Simulation summary

| formula | space group | method | calculated bandgap [eV] |
|---|---|---|---|
| NbCu₃ | I4/mmm | PBEsol | 0.00 |
| BaSrAlNbO₆ | F-43m | MS2 | 3.31 |